Calculated properties

Task: estimate the DFT (r2SCAN) result for C on Si's site next to P on Si's site in beta-Si3N4 (P63/m) (charge -3) (remark: such values missed their lab check).
Answer: initial-state Si 2p binding-energy shift from the perfect crystal (one atom 2.6 Å from the defect's centre) -1.76 eV, initial-state N 1s binding-energy shift from the perfect crystal (one atom 2.9 Å from the defect's centre) -3.80 eV, initial-state Si 2p binding-energy shift from the perfect crystal (one atom 3.0 Å from the defect's centre) -1.30 eV, initial-state N 1s binding-energy shift from the perfect crystal (one atom 3.2 Å from the defect's centre) -1.61 eV, initial-state Si 2p binding-energy shift from the perfect crystal (one atom 3.3 Å from the defect's centre) -1.81 eV and initial-state Si 2p binding-energy shift from the perfect crystal (one atom 3.4 Å from the defect's centre) -1.14 eV

Q: What does HISS + transition-state theory with a kT/h prefactor give for an N-Si2Ga dangling bond near the polar GaN/Si3N4 interfaces (1.1 Å into the amorphous Si3N4 from interface 1, the Ga face, (0001), of GaN against Si3N4, total charge 0, reaction: N-H + H′2 → N-H′ + HH′) (remark: one path at one site in one model; not checked against measurements)?
A: The log10 of the zero-point-corrected forward rate per second (at 125 °C) is -25.8, the log10 of the zero-point-corrected forward rate per second (at 400 °C) is -9.7, the log10 of the zero-point-corrected reverse rate per second (at 125 °C) is -25.8 and the log10 of the zero-point-corrected reverse rate per second (at 400 °C) is -9.7.

Q: What does r²SCAN+rVV10 give for SiH4 adsorbate on hydroxylated hexagonal wurtzite ZnO(10-10) with surface densities of 3.0 nm⁻² terminal OH, 3.0 nm⁻² bridging OH and 3.0 nm⁻² H2O (molecular adsorption, coverage 0.75 nm⁻²)?
A: The shortest nonbonded distance from adsorbate H to surface Zn is 2.90 Å and the largest change in Si-H bond length on adsorption is 0.004 Å.

Q: What does DFT (r2SCAN) give for zirconium oxide (ZrO2) (P4_2/nmc, tetragonal) (tetragonal structure, in shear on (011) along [100], other stresses relaxed) (remark: not checked against measurements)?
A: The engineering shear strain at the peak stress is 3.5 %.

Task: estimate the PBE0-D3(BJ) result for the gas-phase reaction ZrF4(NHMe2) → ZrF4 + HNMe2.
Answer: Zr-N distance to the leaving ligand in the reactant 2.442 Å, total Wiberg-Mayer bond order to the leaving ligand 0.28, relaxed force constant of the bond that breaks 84 N/m, Bader charge on the leaving ligand in the reactant 0.10 e and electronic dissociation energy to unrelaxed fragments 136 kJ/mol

Task: estimate the detailed balance with unit sticking on optB88-vdW//rev-vdW-DF2 result for H2O2(ads) on Ir(111) (remark: the same calculation in rev-vdW-DF2 missed its lab check on binding energies).
Answer: log10 of the desorption rate constant in s⁻¹ (200 °C) 9.0, log10 of the desorption rate constant in s⁻¹ (300 °C) 10.1 and log10 of the desorption rate constant in s⁻¹ (400 °C) 10.9

Q: What does optB88-vdW//r²SCAN+rVV10 give for the reaction C4H9S* → C4H9* + S* at a full inhibitor layer of butanethiol (bound by BuSH → C4H9S* + ½ H2; 5.9 per nm²) on bare Mo(110) (1.54 nm² cell) (remark: r2SCAN+rVV10 missed its lab check on layers' densities and losses; a structure isn't fully relaxed)?
A: The activation barrier is 0.78 eV.

Task: estimate the transition-state theory on r²SCAN+rVV10 result for the reaction MoO2Cl2 → MoOCl2* + O* at a full inhibitor layer of butylphosphonic acid (bound by BuPO3H2 → PC4H10O3* + ½ H2; 5.7 per nm²) on bare Ru(0001) (1.57 nm² cell, gas at 10 Pa) (remark: not checked against measurements; an inhibitor lifts off the surface, over an unknown barrier; from a constrained structure, not a true saddle; includes a rearrangement of the surface; other bonds change too; the adsorbed precursor is ionized, so this holds only at about one per cell; the inhibitors move aside, over an unknown barrier; the reference layer relaxed to a lower form; the top may be a constrained point on the way into the layer; with estimated vibrations).
Answer: log10 of the prefactor of the reaction from the adsorbed state in s⁻¹ (400 °C) 12.6 and log10 of the rate constant of the reaction from the adsorbed state in s⁻¹ (400 °C) -7.2